formula & symmetry & functional & mixing energy relative to LaCr$_2$Si$_2$C and LaCr$_2$Ge$_2$C in the P4/mmm structure [meV atom⁻¹] \\
\hline
tetragonal LaCr$_2$SiGeC & P4mm, tetragonal & MACE-MPA-0 (machine-learned potential) & 3.128 \\